At the r2SCAN+rVV10 level, a surface Ge atom (bonded to 3 Ge, and to N of the adsorbate; 0.5 Å below the adsorbate-free surface's top heavy atom; one of 2 alike) beside the adsorbed product of the step Hf(NMe2)3* → Hf(NMe2)2* + NMe2* (earlier: Hf(NMe2)4 dissociates at its bond to NMe2) on bare Ge(100) in the p(2×2) buckled-dimer reconstruction (coverage 0.78 × 10¹⁴ cm⁻²) (remark: the product may have lower forms) shows a lower end of the Ge–Ge bond-length range of 2.45 Å, a maximum Ge–Ge bond length of 2.51 Å and a length of the Ge-N bond to the adsorbed species of 1.88 Å.